Calculated properties

1. cubic metallic rhodium (Rh) in Fm-3m, step running along the [010] direction on the (100) facet, unreconstructed, monatomic step, from vicinal (501), terrace width 9.4 Å: PBEsol (remark: such dipoles came out smaller than the few measured ones) step-edge dipole p_step per unit cell along the step (positive if the work function drops) 0.230 D
2. single Ru adatom on a 1-ML pseudomorphic Pd overlayer on W(110): transition-state theory on RPBE with r2SCAN+rVV10's prefactor (remark: not checked against measurements; the added element's arrangement is assumed) hopping rate per path in the easiest direction at 25 °C 1.7e+06 s⁻¹, hopping rate per path in the easiest direction at 100 °C 2.9e+07 s⁻¹, hopping rate per path in the easiest direction at 250 °C 7.3e+08 s⁻¹, hopping rate per path in the easiest direction at 400 °C 4.4e+09 s⁻¹
3. oxygen vacancy in amorphous In–Ga–Zn–O (In:Ga:Zn = 5:1:3), averaged over sites: DD-PBE0 (remark: a learned potential made the glass; may be too deep; leaves out levels buried in the valence band, so may be too shallow; some of its traps are shallow in r2SCAN, and may ionise in a larger cell) occupied defect-state KS energy minus CBM energy, charge 0 -1.65 eV
4. cubic aluminium arsenide (AlAs) in F-43m, Si_As at the ISF on the (111) plane, defect charge of -1: r2SCAN Bader charge of Si at the site nearest the fault plane -2.41 e, shortest interatomic distance from Si at the site adjacent to the fault plane (closest site) 2.402 Å, Bader charge of Si far from the fault -2.41 e, dNN(Si) far from the fault 2.4 Å
5. cubic In3AlAs4 in P-43m, Si_In center, atomically ordered alloy: r2SCAN+rVV10 Q_Bader(Si), q = +1 1.18 e
6. F⁻ + SiF2(NH3)⁺ ion-pair channel of gas-phase SiF3(NH3) under electron impact: r2SCAN-D4//ωB97X-D3(BJ) (remark: not checked against measurements) 0 K thermochemical threshold energy 9.00 eV
7. amorphous Ga2O3, O atom (bonded to 3 Ga; 2.76 Å from the defect) at interstitial H (charge +1; as a hydroxyl; nearest metals Ga at 2.4 Å, Ga at 2.5 Å, Ga at 2.8 Å, Ga at 3.3 Å and Ga at 3.3 Å): r2SCAN (remark: such values missed their lab check; a learned potential made the glass; includes a lasting rearrangement of the glass) NQCC C_Q for ¹⁷O 5.05 MHz, quadrupolar asymmetry parameter ηQ 0.42
8. amorphous Al2O3 surface with an OH density of 7.2 nm⁻², reaction OH* + HCOOH → O2CH* + H2O, slab cell with a surface area of 1.11 nm²: ωB97M-V//r2SCAN+rVV10 (remark: not checked against measurements; one patch of a glass that a learned potential made; other bonds change too; the slab has a lower form) reaction energy from the separated reactants to the separated products -0.17 eV, by-product desorption energy 1.12 eV
9. single-silanol-terminated (101) surface of α-cristobalite SiO2 with a hydroxyl density of 4.9 nm⁻², etch step (*CH2)SiF2(CH3) + HCl(g) → *CH3 + SiClF2(CH3)(g) (HCl breaking the last Si-C back bond), 1.63 nm² slab model: rev-vdW-DF2//r2SCAN+rVV10 (remark: r2SCAN+rVV10 missed its lab check on barriers) activation barrier relative to the adsorbed reactants 1.74 eV, E(TS) − E(separated reactants) 1.30 eV, activation energy of the reverse reaction starting from the adsorbed products 2.28 eV
10. third transition state in the aqueous cleavage of the Si-Si bond of SiH2(OH)-SiH2SiH3 (a cluster model of silicon) by HF2⁻, 3 further explicit waters, etchant at 1 mol/L, associative path; at this point: 2 H transfers: B3LYP-D4/C-PCM Si–Si(leaving group) distance 4.414 Å, magnitude of the imaginary frequency ν‡ 787 cm⁻¹
11. cubic molybdenum (Mo) in Im-3m, freestanding 0.73-nm-thick (111)-oriented thin film, slab of 8 atomic layers, ordered N adlayer (5.8 atoms/nm²) on the top surface: r2SCAN N height above the topmost atom of the film 0.24 Å, d_min(N_ads–Mo) 1.94 Å
12. the aqueous reaction CH6O6Si4 (SMILES C[Si]12O[SiH]3O[SiH](O[SiH](O3)O1)O2) + HF → CH7FO6Si4 (SMILES C[Si]1(F)O[SiH]2O[SiH](O)O[SiH](O2)O1), undissociated molecules at 1 mol/L in pure water, no explicit solvent: ωB97M-V/C-PCM//B3LYP-D4 (remark: checked against only a few measurements) reaction Gibbs energy ΔrG at 25 °C -72.8 kJ mol⁻¹